First-principles data

Compound  Space group  Case  Functional  Result
(100)-oriented Ga2AlN2As surface  Imm2, No. 44  thickness t = 6.8 Å  vdW-DF-cx  work function 4.00 eV
Sc7NiI12  R-3, No. 148  neutral iodine-on-scandium antisite (6-fold site), 40 atoms/cell  GGA-PBEsol  net spin moment of the cell 2 μB; largest spin moment on one atom 0.103 μB
(001)-oriented Hf2PtGa2 surface  C2/m, No. 12  thickness t = 8.6 Å  HISS+SOC  computed band gap 0.00 eV
(100)-oriented K2CdGeSe4 surface  I-42m, No. 121  thickness t = 4.0 Å  HISS  ionization potential 6.37 eV